## BaPdO3 (P63mc)
HSE06 hybrid DFT results
theoretical band gap: 3.33 eV